{"formula": "NpNi2Si2", "sg": "I4/mmm", "case": "Pb_Si, 1 out of 16", "xc": "DFT (LDA)", "density of states within about 0.4 eV of the Fermi energy [states/eV per atom]": 1.754, "spin polarization ratio near the Fermi energy [%]": -0.19, "net spin magnetisation per cell [μ_B]": 0.529, "largest single-site spin moment (m_max) [μ_B]": 3.269}
{"formula": "Ti3S5Te", "sg": "P3m1", "case": "neutral O_i, 36 atoms per supercell", "xc": "HISS", "density of states within about 0.4 eV of the Fermi energy [states/eV per atom]": 0.194}
{"formula": "SrNi2Al9", "sg": "P6/mmm", "case": "neutral V_Al (10-fold site), 24 atoms per supercell", "xc": "DFT (r2SCAN)", "density of states within about 0.4 eV of the Fermi energy [states/eV per atom]": 0.253}
{"formula": "Zr4Bi2Sb", "sg": "I-42d", "case": "Cd_Sb, 1 out of 4", "xc": "DFT (r2SCAN)", "density of states within about 0.4 eV of the Fermi energy [states/eV per atom]": 0.693}
{"formula": "Ti3AlC", "sg": "R-3m", "case": "Re substituting for Al, 1 in 7", "xc": "MN15-L", "density of states within about 0.4 eV of the Fermi energy [states/eV per atom]": 0.514}
{"formula": "HfIr6Ga5", "sg": "Immm", "xc": "HISS", "density of states within about 0.4 eV of the Fermi energy [states/eV per atom]": 0.219}
{"formula": "NbW3CN3", "sg": "P-6m2", "case": "Sb_W, 1 out of 9", "xc": "DFT (r2SCAN)", "density of states within about 0.4 eV of the Fermi energy [states/eV per atom]": 0.332}
{"formula": "SrPt4B", "sg": "P6/mmm", "xc": "hybrid DFT (HSE06)", "density of states within about 0.4 eV of the Fermi energy [states/eV per atom]": 0.374}
{"formula": "Ti3Ni2Au3", "sg": "P-62m", "case": "Pt substituting for Au, 1 in 9", "xc": "r2SCAN+rVV10", "density of states within about 0.4 eV of the Fermi energy [states/eV per atom]": 0.760}
{"formula": "Sc4Ru3Pd", "sg": "P4/mmm", "case": "neutral V_Ru (site 1 of 3), 32 atoms per supercell", "xc": "DFT-PBEsol", "density of states within about 0.4 eV of the Fermi energy [states/eV per atom]": 0.574}
{"formula": "Sc2PdAu", "sg": "P4/mmm", "xc": "HISS", "density of states within about 0.4 eV of the Fermi energy [states/eV per atom]": 0.485}
{"formula": "Y6GaBi2", "sg": "P31m", "case": "Lu_Y (11-fold site), 1 out of 18", "xc": "DFT (r2SCAN)", "density of states within about 0.4 eV of the Fermi energy [states/eV per atom]": 1.233}
{"formula": "WFeIr6", "sg": "P4/mmm", "xc": "DFT (r2SCAN)", "density of states within about 0.4 eV of the Fermi energy [states/eV per atom]": 0.604, "largest single-site spin moment (m_max) [μ_B]": 3.420}
{"formula": "D019 WCo3", "sg": "P6_3/mmc", "case": "Li_Co, 1 out of 18", "xc": "optPBE-vdW", "density of states within about 0.4 eV of the Fermi energy [states/eV per atom]": 0.836, "spin polarization ratio near the Fermi energy [%]": -4.10, "net spin magnetisation per cell [μ_B]": 3.021, "largest single-site spin moment (m_max) [μ_B]": 0.351}
{"formula": "BaMg2Ga6", "sg": "Immm", "case": "K_Ba, 1 out of 4", "xc": "DFT (r2SCAN)", "density of states within about 0.4 eV of the Fermi energy [states/eV per atom]": 0.308}
{"formula": "Sc6Ge2PS3", "sg": "C2/m", "xc": "DFT-PBEsol", "density of states within about 0.4 eV of the Fermi energy [states/eV per atom]": 0.282}